DFT results

Y2CoNi4Si3 (P-4m2), uniaxial strain ∥ [100]: +2%, transverse dimensions constant by TPSS -> net spin moment 0.2 μ_B/atom
Mn2Ge (P63/mmc), ferromagnetic (11-20) sheets with alternating magnetization by optB88-vdW -> net spin moment 0.0 μ_B/atom
TaW2Mo3Co7 (R3m) by GGA-PBEsol -> net spin moment 0.1 μ_B/atom
TaNiCo4 (F-43m) by mBEEF -> net spin moment 0.9 μ_B/atom